{"compound": "Ca4Sb2N", "system": "(100) surface slab, thickness: approx. 10 Å, indexing: ordered cell, substitution: Ba for outermost Ca", "method": "DFT-r2SCAN", "DOS near EF (about ±0.2 eV) [states/eV per atom]": 0.788}
{"compound": "NiAlNO", "space_group": "P4/nmm", "method": "DFT-PBEsol", "DOS near EF (about ±0.2 eV) [states/eV per atom]": 0.507}
{"compound": "CaCo2P2", "space_group": "P4/nmm", "system": "(100) surface, 11.5 Å thick film", "method": "HISS", "DOS near EF (about ±0.2 eV) [states/eV per atom]": 0.261}
{"compound": "SrNiGe2", "space_group": "R-3m", "system": "(11-20) surface, 6.0 Å thick film", "method": "DFT-PBEsol", "remark": "doubtful", "DOS near EF (about ±0.2 eV) [states/eV per atom]": 0.598}
{"compound": "BaPdP", "space_group": "P-6m2", "system": "(11-20) surface, 10.4 Å thick film", "method": "optB88-vdW", "DOS near EF (about ±0.2 eV) [states/eV per atom]": 0.777}
{"compound": "Pt2Ni8Ga", "space_group": "C2/m", "system": "(110) surface, 3.5 Å film", "method": "DFT-HSE06", "DOS near EF (about ±0.2 eV) [states/eV per atom]": 0.296, "near-EF spin polarization [%]": -1.18, "highest spin magnetic moment among all atomic sites [μB]": 1.020}
{"compound": "YPtAg", "space_group": "Cmcm", "system": "(010) surface, 4.8 Å thick film", "method": "DFT-r2SCAN", "DOS near EF (about ±0.2 eV) [states/eV per atom]": 0.442}
{"compound": "Rh8Cu", "space_group": "I4/mmm", "system": "(110) surface, 22.6 Å thick film", "method": "DFT-HSE06", "DOS near EF (about ±0.2 eV) [states/eV per atom]": 1.055}
{"compound": "Rh2AgGa2", "space_group": "P4/mbm", "system": "(100) surface, 3.5 Å film", "method": "DFT-HSE06", "DOS near EF (about ±0.2 eV) [states/eV per atom]": 0.302}
{"compound": "CoPdAu2Sn4", "space_group": "C2/m", "system": "(010) surface, 6.2 Å thick film", "method": "DFT-PBEsol", "DOS near EF (about ±0.2 eV) [states/eV per atom]": 0.547}
{"compound": "Mg2ScSn3", "system": "(100) surface slab, approximately 9 Å in thickness, {110}-oriented with respect to the parent tetragonal axes", "method": "DFT-PBEsol", "DOS near EF (about ±0.2 eV) [states/eV per atom]": 0.552}
{"compound": "TaMo10", "space_group": "C2/m", "system": "(110) surface, 8.3 Å thick film", "method": "DFT-HSE06", "DOS near EF (about ±0.2 eV) [states/eV per atom]": 0.669}
{"compound": "TiMo2", "system": "(110) film, about 11 Å thick", "method": "optB88-vdW", "DOS near EF (about ±0.2 eV) [states/eV per atom]": 0.960}
{"compound": "VMn2Zn", "space_group": "P4/mmm", "method": "DFT-PBEsol", "remark": "doubtful", "DOS near EF (about ±0.2 eV) [states/eV per atom]": 0.462, "average vF [10⁵ m/s]": 2.244, "near-EF spin polarization [%]": -49.82, "GH [GPa]": 94.10, "modulus of elasticity (Hill average) [GPa]": 238.8, "C11 [GPa]": 289.7}
{"compound": "Ba3Pd2Ga2", "space_group": "Immm", "system": "(100) surface, 8.7 Å thick film", "method": "DFT-HSE06", "DOS near EF (about ±0.2 eV) [states/eV per atom]": 0.610}
{"compound": "Sc2W2C3", "space_group": "C2/m", "system": "(001) surface, 10.3 Å thick film", "method": "r²SCAN+SOC", "DOS near EF (about ±0.2 eV) [states/eV per atom]": 0.536}
{"compound": "Hf6CuTe2", "space_group": "P-62m", "system": "(10-10) surface, 6.5 Å film", "method": "DFT-r2SCAN", "DOS near EF (about ±0.2 eV) [states/eV per atom]": 1.283}
{"compound": "CaNi2Ga2", "space_group": "P4/nmm", "system": "(100) surface, 6.2 Å thick film", "method": "mBEEF", "DOS near EF (about ±0.2 eV) [states/eV per atom]": 0.477}
{"compound": "BaIn2Ga", "space_group": "Amm2", "system": "(010) surface, 7.6 Å thick film", "method": "DFT-r2SCAN", "DOS near EF (about ±0.2 eV) [states/eV per atom]": 0.593}
{"compound": "AgAl", "space_group": "P4/mmm", "system": "(100) surface, 10.0 Å thick film", "method": "vdW-DF", "remark": "doubtful", "DOS near EF (about ±0.2 eV) [states/eV per atom]": 0.339}
{"compound": "RuCoSi2", "space_group": "P2_1", "method": "DFT-r2SCAN", "DOS near EF (about ±0.2 eV) [states/eV per atom]": 0.102, "near-EF spin polarization [%]": 25.47, "highest spin magnetic moment among all atomic sites [μB]": 0.983}
{"compound": "SrMg2PtGa", "space_group": "I4mm", "system": "(100) surface, 4.4 Å film", "method": "DFT-r2SCAN", "remark": "doubtful", "DOS near EF (about ±0.2 eV) [states/eV per atom]": 0.485}
{"compound": "Ag4Al", "space_group": "I4/m", "method": "DFT-PBEsol", "DOS near EF (about ±0.2 eV) [states/eV per atom]": 0.283}
{"compound": "Co4CuSe8", "space_group": "F-43m", "system": "(001) surface, 4.9 Å thick film", "method": "r²SCAN+rVV10", "DOS near EF (about ±0.2 eV) [states/eV per atom]": 0.848}